First-principles data

With AK13, we obtain for hexagonal Ga₄Se₃S (P6₃mc) (at 4.5 GPa) a hole mass (harmonic mean over directions) of 0.406 m_e.

With r2SCAN+D3(BJ), we obtain for tetragonal CSe₂ (P4₂/mnm) (at 1.5 GPa) (remark: doubtful) a hole mass (harmonic mean over directions) of 0.648 m_e.